Computed values

LAK on r²SCAN geometries gives an In atom (bonded to 6 O at 2.14 to 2.34 Å) in amorphous InGaZnO4 of low density (5.53 g/cm³) (defect-free, quenched sample 1) (remark: such values missed their lab check, which had only other elements; a learned potential made the glass) a ¹¹⁵In quadrupolar coupling constant C_Q of -150 MHz.